Computed values

When Ag₃Co₄O₁₂Sr [Im3̄] is calculated with r2SCAN+U, the V/N is 10.2 Å³/atom. We ran r2SCAN+rVV10 on LaNa₃Te₆Y₂ [C2/m] and found that its V/N is 32.1 Å³/atom.